Computed values

TlScO<sub>2</sub> (R-3m) was studied in r2SCAN+rVV10, where its ρ<sub>calc</sub> equals 8.11 g/cc, its energy relative to the most stable decomposition products equals 91 meV atom⁻¹ and its crystal binding energy relative to isolated atoms equals 5.68 eV atom⁻¹.
Within r2SCAN meta-GGA, Co<sub>7</sub>Ir<sub>3</sub> (Amm2) is found to have a ρ<sub>calc</sub> of 13.59 g/cc, an energy relative to the most stable decomposition products of 53 meV atom⁻¹, a crystal binding energy relative to isolated atoms of 5.39 eV atom⁻¹ and an electronic density of states at the Fermi level N(E<sub>F</sub>) of 0.92 per eV per atom.